Simulation summary

crystal & symmetry & case & method & remark & result \\
\hline
GeSeS & P21/c & - & perturbation theory (r2SCAN) & - & optical dielectric constant (AMSET input) 5.7 \\
CdBa & Pm$\bar{3}$m & - & r2SCAN+rVV10 & - & heat of formation -0.34 eV per atom \\
GaAgSeS & Cc & - & AMSET without the carriers' screening of phonons (r2SCAN's bands fitted to HSE06's, with spin-orbit coupling) & - & relative contribution of polar optical phonons to electron scattering in the pure crystal at 600 K 94 %; ratio of the maximum n-type power factor along the best axis to the worst-axis power factor at the same carrier concentration (AMSET, 600 K) 1.1; AMSET power factor at 600 K and optimal electron doping along the most favourable axis 4.8 μW/(cm K²); electron conductivity σ$_n$ at 600 K (10¹⁹ electrons/cm³, AMSET) 157 S/cm; electron drift mobility μ computed using AMSET at a carrier density of 10¹⁹ cm⁻³ and 600 K 98 cm²/Vs \\
TlSbO$_4$ & P2$_1$/c & - & r²SCAN & - & B$_0$ 152 GPa \\
PbSb2O6-type CaSb2O6 & P-31m & - & r²SCAN & - & heat of formation -2.07 eV per atom \\
RhAgK$_2$Br$_6$ & P$\bar{3}$m1 & - & r2SCAN+rVV10 with independent particles and HSE06's gap, at 589 nm & - & birefringence at 589 nm (if below the direct band gap) 0.030; real part of the refractive index at 589 nm (provided the direct gap exceeds the photon energy) 2.11 \\
VCrO$_5$ & P4/n & - & r2SCAN+U+rVV10 & - & volume per atom 11.7 Å³/atom \\
Sb8Se3 & R-3m & - & rVV10 & - & density 5.90 g cm⁻³; E$_{compound}$ − E$_{competing}$ phases 4 meV atom⁻¹; density of states at the Fermi level 0.08 per eV per atom \\
Nb5Se8 & C2/m & - & LDA & - & magnetization M 0.00 μB per atom \\
LaSbO4 & P21/c & no spin & r²SCAN & - & density 5.85 g cm⁻³; atomization energy per atom 5.38 eV per atom \\
(100)-oriented BeFe$_2$ surface & I4/mcm & - & r²SCAN & - & electron work function 4.34 eV \\
BiSnLa & Cmcm & - & GGA-PBEsol & - & B$_0$ 57 GPa \\
CuMgAs & P4/nmm & - & r²SCAN & - & density 5.50 g cm⁻³; E$_{compound}$ − E$_{competing}$ phases 22 meV atom⁻¹; atomization energy per atom 3.25 eV per atom \\
chalcopyrite ZnGeP2 & I-42d & - & r2SCAN+rVV10 & - & lattice thermal conductivity along the most conductive direction at room temperature (BTE, r2SCAN) 44.08 W/(m·K) \\
(20$\bar{2}$3)-oriented α-hafnium metal surface & - & - & r²SCAN & - & E$_{surf}$ 2.06 J/m^2 \\
Ni$_4$Zr$_3$Si$_4$ & Immm & - & r²SCAN & - & B$_0$ 181 GPa \\
hexagonal dilithium peroxide & - & - & HSEsol & - & magnetization M 0.00 μB per atom \\
NbTe2 & P-6m2 & - & Meep, on r2SCAN+rVV10 & - & wire-grid polarizer extinction ratio at 365 nm 39.0 dB; wire-grid transmission for the passed polarisation at 365 nm 60 % \\
Fe$_2$Rb$_4$O$_5$ & C2/c & - & r2SCAN+U & - & B$_0$ 39 GPa \\
AlYTeO$_6$ & P$\bar{3}$1c & - & Slack's formula on r2SCAN's elastic constants & - & κ$_L$ (Slack, 300 K) 9.5 W/(m·K) \\
Mg$_3$Se$_2$S & Cc & - & r2SCAN+rVV10 & - & lattice thermal conductivity along the most conductive direction at room temperature (BTE, r2SCAN) 13.39 W/(m·K) \\
(110)-oriented PbAg$_2$SeS$_2$ surface & Cmc2$_1$ & - & r2SCAN+rVV10 & - & ionization potential 5.17 eV \\
Cd2SiO4 & Pnma & temperature: 300 & Boltzmann equation in the hybrid HSE06 & - & mean phonon thermal conductivity at room temperature from Boltzmann transport with the HSE06 hybrid functional 3.73 W/(m·K); smallest eigenvalue of κ$_{lat}$ (HSE06, phonon BTE, T = 300 K) 3.37 W/(m·K); anisotropy factor κ$_{lat}$(max)/κ$_{lat}$(min) at room temperature from the BTE with the HSE06 hybrid functional 1.32; average phonon linewidth-to-frequency ratio at room temperature from the Boltzmann transport equation with HSE06 2.38 %; HSE06 BTE fraction of phonon thermal conductivity arising from intermode tunneling at room temperature 5.45 % \\
huebnerite manganese tungsten oxide & - & - & r2SCAN+U & - & calculated direct gap E$_g$^dir 2.68 eV; calculated electronic band gap E$_g$ with SOC included 2.55 eV \\
Pb$_4$SiS$_6$ & Cc & - & DD-r2SCANH with spin-orbit coupling & - & lowest direct band-to-band transition energy minus band gap in DD-r2SCANH 0.24 eV \\
Tb2OSeF2 & P63/m & - & r²SCAN & 4f levels left out & calculated band gap E$_g$ 3.33 eV \\
AgLa$_3$O & Cmcm & - & r²SCAN & without scattering by electrons; metallic, and in good metals electrons carry most of the heat; the lattice part leaves out scattering by electrons, so may be too high & lattice contribution to the thermal conductivity along a at room temperature (Boltzmann transport, r2SCAN functional) 1.71 W/(m·K); BTE-calculated b-direction phonon thermal conductivity κ$_{ph}$ at room temperature in r2SCAN 1.10 W/(m·K); lattice thermal conductivity along the c axis at room temperature (BTE, r2SCAN) 1.57 W/(m·K); κ$_L$ (avg., isotopically pure, 300 K, r2SCAN-BTE) 1.46 W/(m·K); lattice thermal conductivity along the most conductive direction at room temperature (BTE, r2SCAN) 1.71 W/(m·K) \\
ZnCdTe$_2$ & P$\bar{4}$m2 & - & r2SCAN+rVV10 & - & heat of formation -0.51 eV per atom \\
(10$\bar{1}$2)-oriented Nb$_2$SiC surface & P6$_3$/mmc & - & r²SCAN & - & electron work function 3.65 eV \\
(21$\bar{3}$1)-oriented Zn$_3$Au$_2$Y surface & P6/mmm & - & r²SCAN & - & E$_{surf}$ 1.26 J/m^2 \\
(110)-oriented Ca$_2$BiO$_6$As surface & Cmc2$_1$ & - & r²SCAN & - & E$_{surf}$ 0.68 J/m^2 \\
SnHgCu$_2$SeS$_3$ & Cm & - & r²SCAN & - & κ-weighted median phonon MFP (r2SCAN, BTE, 300 K) 70.6 nm; τ$_{4ph}$⁻¹/τ$_{tot}$⁻¹ for heat-carrying modes (r2SCAN-BTE, T = 300 K) 27.6 % \\